Within r2SCAN, V₅TaS₂ in Immm, orthorhombic is found to have a log moment slope with log volume of 30.9 and a hydrostatic bulk modulus of 155 GPa. MnAs₄ in C2/m, monoclinic was studied in r2SCAN, where its log moment slope with log volume equals 1.12 and its hydrostatic bulk modulus equals 38.3 GPa. Within r2SCAN, InZn₂La₃ in P4/mmm, tetragonal is found to have a log moment slope with log volume of 2.67 and a hydrostatic bulk modulus of 48.8 GPa. Within r2SCAN, Zn₂Ni₉Sb in P4/mmm, tetragonal is found to have a log moment slope with log volume of 1.28 and a hydrostatic bulk modulus of 190 GPa. Within r2SCAN+rVV10, Y₅Sb₃S in P6₃/mcm, hexagonal is found to have a log moment slope with log volume of 1.37 and a hydrostatic bulk modulus of 77.6 GPa. Zr₃RhS₆ in R-3, rhombohedral was studied in r2SCAN, where its log moment slope with log volume equals 5.08 and its hydrostatic bulk modulus equals 73.7 GPa. Zn₄MnZr₅ in P4/mmm, tetragonal was studied in r2SCAN, where its log moment slope with log volume equals 1.61 and its hydrostatic bulk modulus equals 103 GPa. Ag2CuNiO4 in P2/m was studied in r2SCAN+U, where its log moment slope with log volume equals 0.64 and its hydrostatic bulk modulus equals 145 GPa. Co₈Mg₃Sc in P3m1, trigonal was studied in r2SCAN, where its log moment slope with log volume equals 0.66 and its hydrostatic bulk modulus equals 131 GPa. Within r2SCAN, MnMgSi in P4/nmm, tetragonal is found to have a log moment slope with log volume of 0.86 and a hydrostatic bulk modulus of 70.1 GPa. EuZn2Sn2 in P4/nmm was studied in r2SCAN, where its log moment slope with log volume equals 0.01 and its hydrostatic bulk modulus equals 55.5 GPa. RuGaFeO₆ in P-31c, trigonal was studied in r2SCAN+U, where its log moment slope with log volume equals 0.27 and its hydrostatic bulk modulus equals 188 GPa.